Computed values

two-dimensional α-type In2Se3 monolayer, at +1% biaxial strain, uniform polarization reversal at fixed lattice, starting with the fourfold metal below and sixfold above, s is the path length over all atoms by r2SCAN+rVV10 (remark: not checked against measurements) -> height of the middle anion above the metals' mean at s = 1.9 Å 0.15 Å, height of the middle anion above the metals' mean at s = 2.31 Å 0.06 Å, height of the middle anion above the metals' mean at s = 2.56 Å 0.00 Å